Computed values

DFT-r2SCAN run on cubic In2Y6C (Fm-3m, cubic) finished: interband ε2 (0.5 eV) = 31, interband ε2 (0.75 eV) = 44, interband ε2 (1 eV) = 17, interband ε2 (1.25 eV) = 24, interband ε2 (1.5 eV) = 22, interband ε2 (2 eV) = 16